First-principles data

| crystal | symmetry | case | functional | remark | result |
|---|---|---|---|---|---|
| wurtzite AlN | P63mc | W on Al's site, charge 0, spin 3/2, about Cs symmetry, nucleus: N with 3 Al at 1.87 to 1.89 Å and 1 W at 2.00 Å, 2.0 Å from the atom with the most spin, mean of 2 alike | PBEsol on HSE06 geometries | the ground state is unsure | ¹⁴N Fermi contact hyperfine constant -0.18 MHz; axial part b of the ¹⁴N hyperfine interaction (A∥ = a_iso + 2b) 1.22 MHz; ¹⁴N NQCC -0.54 MHz; site spin magnetisation (Voronoi-cell integration) 0.134 electrons |
| h-BN | - | defect pair of B-site Mg and H in an interstitial position, at the measured lattice, charge -1, spin 1/2, about Cs symmetry, nucleus: N with 3 B at 1.45 to 1.51 Å and 1 Mg at 2.25 Å, 1.51 Å from the atom with the most spin | HSE | this charge is never the stable one | ¹⁴N Fermi contact hyperfine constant 19.4 MHz; axial part b of the ¹⁴N hyperfine interaction (A∥ = a_iso + 2b) 2.04 MHz; site spin magnetisation (Voronoi-cell integration) 0.047 electrons; s contribution to the site's PAW-sphere spin magnetisation 0.006 electrons; site-projected net spin of p character (PAW sphere) 0.017 electrons |
| wurtzite GaN | P63mc | Ca on Ga's site next to interstitial F, charge -1, spin 1/2, about C1 symmetry, nucleus: N with 3 Ga at 1.89 to 2.04 Å and 1 Ca at 2.40 Å, with the most spin | r2SCAN on HSE06 geometries | in a test radical the isotropic part was over 25% off the all-electron value | ¹⁴N Fermi contact hyperfine constant 49.4 MHz; axial part b of the ¹⁴N hyperfine interaction (A∥ = a_iso + 2b) 36.0 MHz |